Simulation summary

We ran Boltzmann equation in r²SCAN on triclinic Ti3Hf2GeO12 (P-1, #2) (temperature: 300) and found that its lattice thermal conductivity along the least conductive direction at room temperature (BTE, r2SCAN) is 2.27 W/m-K, its r2SCAN Boltzmann-transport lattice thermal conductivity anisotropy (highest/lowest direction) at room temperature is 1.59, its mean relative phonon linewidth at room temperature (r2SCAN) is 2.5 % and its fraction of the phonon thermal conductivity carried by interband tunneling at room temperature (r2SCAN BTE) is 28.00 %.